DFT results

NbSI₂, free-standing 2D crystal; PBEsol; valence band maximum below the vacuum level: 5.25 eV